Compound, Space group, lab value, Method, Result
ThTaN3, Pnma, -, r²SCAN+rVV10, formation energy -1.78 eV/atom
α-tellurium(I) iodide, -, -, r²SCAN+rVV10, net magnetic moment 0.00 μB/atom
Y4NiZn3, Im-3m, -, "r²SCAN, from the optical spectrum", plasma energy of the free electrons 3.58 eV
lanthanum gallium oxide, Imma, "LaGaO3 (orthorhombic perovskite, Pnma): band gap = 4.4 eV", HSE06 hybrid DFT, computed band gap 5.20 eV
CaY2Se4, I-42d, -, r2SCAN meta-GGA, volume 24.1 Å³/atom
K3MoOHS4, Pmn2_1, -, r²SCAN+rVV10, net magnetic moment 0.00 μB/atom
BaSbO3, P-1, -, r2SCAN meta-GGA, volume 15.5 Å³/atom
ordered Cd0.25Zn0.75S, P-43m, -, strained cells' stresses (r²SCAN), "longitudinal modulus, as AMSET was given it 112 GPa"